| compound | space group | case | theory | remark | result |
|---|---|---|---|---|---|
| chalcopyrite GaAgS2 | I-42d | - | CHGNet 0.3.0 (machine-learned potential) | - | lowest zone-center optical phonon frequency (negative if imaginary) 34.86 cm^-1 |
| PbLi3 | Fm-3m | on the lattice of Li3Ge | DFT (PBEsol) | - | B_0 60 GPa |
| TaTiC2 | P4/mmm | +1.6% uniaxial strain along [100] | PET-OMat-S (machine-learned potential) | - | E_strain 3.626 meV atom⁻¹; axial stress under uniaxial loading (tensile positive) 6.785 GPa |
| HgZnCd2Mg2Te6 | P1 | - | PBE+D3 | doubtful: it includes the strain energy of another functional's geometry | enthalpy of formation -0.50 eV/atom |